Simulation summary

1. BaLaPt₂Zn₂ (space group P-3m1, No. 164): BLYP formation enthalpy -0.99 eV atom⁻¹
2. As₂NbZr (space group P6₃mc, No. 186): SevenNet-l3i5 (machine-learned potential) formation enthalpy -0.85 eV atom⁻¹
3. NiRu₅Ti (space group P4/mmm, No. 123): BEEF-vdW formation enthalpy 0.21 eV atom⁻¹
4. La2AgCu3 (space group Pmm2): WC (remark: doubtful: it includes the strain energy of another functional's geometry) formation enthalpy -0.19 eV atom⁻¹
5. Ag2CuAl4 (space group P4/mmm): HSE06 hybrid DFT (remark: doubtful: it includes the strain energy of another functional's geometry) formation enthalpy 0.00 eV atom⁻¹
6. HgSTe₃Zn₃ (space group P3m1, No. 156): MS2 (remark: doubtful: it includes the strain energy of another functional's geometry) formation enthalpy -0.35 eV atom⁻¹
7. AlGaIn₂Se₆ (space group P1, No. 1): HSE06 hybrid DFT (remark: doubtful: it includes the strain energy of another functional's geometry) formation enthalpy -0.74 eV atom⁻¹
8. CdLi₂SeSnTe₃ (space group Cm, No. 8): WC (remark: doubtful: it includes the strain energy of another functional's geometry) formation enthalpy -0.56 eV atom⁻¹